(101) surface of α-cristobalite SiO2 with 4.9 Q³ silanols per nm², reaction O-Al(NMe2)2* + H2O → O-Al(NMe2)(OH)* + HNMe2 (co-reactant's ligand exchange; following O-H* + Al(NMe2)3 → O-Al(NMe2)2* + HNMe2; the grafted Al is bonded to one O and one OH of the surface), 1.63 nm² surface cell; HSE06-D3(BJ)//r²SCAN+rVV10 with a ωB97M-V cluster correction (remark: r2SCAN+rVV10 missed its lab check on barriers; a barrierless path may exist); activation barrier (from the adsorbed state) 0.05 eV; transition-state energy (relative to the separated reactants) -0.68 eV; reverse barrier (from the adsorbed products) 1.12 eV
near-interface Ga dangling bond with three N back-bonds at HfO2/GaN(0001), 0.7 Å into the GaN from interface 1, the Ga face, (0001), of GaN against HfO2, total charge 0, reaction: Ga-H → bare Ga + H on a nearby anion; HISS (remark: one path at one site in one model; not checked against measurements); forward barrier 2.53 eV
first transition state in the aqueous oxidation of the Si-Si bond of SiH(OSiH3)(SiH3)-SiH3 (a cluster model of silicon's native oxide) by H2O2 with HF, 3 further explicit waters, etchant at 1 mol/L, its parts already together, multistep oxidation; at this point: Si-O forms and 2 H transfers; ωB97M-V/SMD//B3LYP-D4; Si-Si Wiberg bond order (bond to the leaving group) 0.96; intrinsic atomic orbital charge on the central Si 0.66 e; intrinsic atomic orbital charge on the leaving Si 0.34 e; Si-O Wiberg bond order (forming bond) 0.31
a single Rh adatom on two layers of pseudomorphic Rh on Cu(111); transition-state theory on PBEsol (remark: not checked against measurements; a lower route may have been missed; the adatom is partly embedded, or the surface buckles under it; probably depends on the cell's size; the added element's arrangement is assumed; the prefactor is assumed, and may be tenfold off); rate per path of hopping in the easiest direction (25 °C) 48000 s⁻¹; rate per path of hopping in the easiest direction (100 °C) 2.6e+06 s⁻¹; rate per path of hopping in the easiest direction (250 °C) 2.6e+08 s⁻¹; rate per path of hopping in the easiest direction (400 °C) 3.6e+09 s⁻¹
reactant complex of the gas-phase abstraction Ir(Me-amd)(CO)2 + O → Ir(CH3NC(CH3)NCH2)(CO)2 + OH, triplet; Me-amd: N,N'-dimethylacetamidinate; PW6B95-D3(BJ)//ωB97X-D3(BJ) (remark: not checked against measurements); enthalpy at 298 K relative to the separated reactants -108.9 kJ/mol
V_Ge near the SiO2/Ge(001) interface, 0.8 Å into the Ge from interface 1, at a site bonded to 2 Ge + 2 O; HSE06 hybrid DFT (remark: one site in one model; this method missed its lab check); isotropic Ge-73 hyperfine coupling of the atom with the most spin (charge state +1) -115.9 MHz
amorphous In-Ga oxide (In:Ga = 3:1), O atom (bonded to 2 In and 1 Ga at 1.87 to 2.16 Å), defect-free, quenched sample 8; LAK on r²SCAN geometries (remark: such values missed their lab check; a learned potential made the glass); quadrupole coupling C_Q of ¹⁷O 3.93 MHz
initially bare Mo(100), then modified (added S: 5.1 per nm²), recoil ejection of S from the surface, kick along the outward normal to the S atom, which has 5 S-Mo bonds to the surface and is outermost, 0.79 nm² cell at 0 K; RPBE on r²SCAN geometries (remark: the same calculation in r2SCAN missed its lab check on differences between elements' cohesive energies); frozen-atom removal energy (to take neutral S far away with every atom frozen) 6.18 eV
monoclinic HfO2 (No. 14), Lu at the Hf position, charge 0, spin 1/2, about C1 symmetry, nucleus: Hf with 7 O at 2.04 to 2.22 Å, 2.21 Å from the atom with the most spin; r²SCAN on HSE06 geometries (remark: a lower, rearranged state exists; the isotropic part lacks core polarization); isotropic ¹⁷⁷Hf hyperfine coupling a -13.6 MHz; axial ¹⁷⁷Hf hyperfine coupling b (A∥ = a + 2b) -0.56 MHz
reaction Ru(CH2CHCHCH2)(PhEt)* → Ru(CH2CHCHCH2)* + PhEt* on Ru(10-15) precovered with 1.2 PhEt per nm², 1.69 nm² cell, PhEt: ethylbenzene; RPBE//rev-vdW-DF2 (remark: an adsorbate's ring lies on the surface, and has nearly left its metal; the barrier may be too high, as the path starts above the reactants' lowest state; the saddle has no imaginary mode on a rigid slab); activation barrier from the adsorbed reactant 0.88 eV
non-crystalline Si3N4 with 4.3 F and 4.3 NH terminations per nm², W atom (bonded to 6 F, and to N of the surface) of intact adsorbed WF6, 0.86 nm⁻² coverage; r²SCAN on r²SCAN+rVV10 geometries (remark: one small patch, and a learned potential made the glass; the surface is metastable, as it has a lower form; at best metastable, as a reacted form is lower; less sure, as electrons probably drifted into a level that the hole pulls down); Bader charge of W (with the core hole, counting its charge) 3.17 e; adsorbate's gain of Bader electrons with the core hole (which overstates the charge transfer) 0.39
W–O bond cleavage in WO2(OH)-OWO2OH (a cluster model of WO3) by NH3 in aqueous solution, 3 added explicit waters, c(etchant) = 1 mol/L, via initial addition of the new group to the metal; ωB97M-V/C-PCM//B3LYP-D4 (remark: this method missed its lab check; includes the metal's uptake of water; the metal may hold too few waters; forms with a further bridge, which can be much lower, were left out); Gibbs energy of the reactant complex relative to the separated reactants (25 °C) -95.1 kJ/mol; Gibbs energy of the first transition state relative to the separated reactants (W-N forms, 25 °C) -41.9 kJ/mol; Gibbs energy of the intermediate relative to the separated reactants (with the bond whole and a new group other than water on the metal, 25 °C) -96.6 kJ/mol; Gibbs energy of the second transition state relative to the separated reactants (W-O breaks, 25 °C) -64.0 kJ/mol; Gibbs energy of the product complex relative to the separated reactants (25 °C) -75.5 kJ/mol